Simulation summary

Q: What does PBEsol+D3(BJ) give for a two-dimensional structure of InGaSe2 (P-3m1, trigonal) (2 layers)?
A: The electron affinity is 4.5 eV.